Simulation summary

| Formula | Space group | Theory | Remark | Energy relative to the composition-weighted average of Y$_{2}$Sc$_{3}$AlN$_{6}$ and In$_{2}$Sc$_{3}$AlN$_{6}$ in their Cm forms [meV atom⁻¹] |
|---|---|---|---|---|
| YInSc3AlN6 | Cm | TPSS | doubtful: it includes the strain energy of another functional's geometry | -4.483 |